First-principles data

r²SCAN run on Sn4S7Se in R3m, at 3 GPa (remark: without LO-TO splitting) finished: highest zone-center phonon = 331 cm⁻¹
HSE run on BaSrCd4In2Ga2 in Amm2 (remark: without LO-TO splitting) finished: highest zone-center phonon = 184 cm⁻¹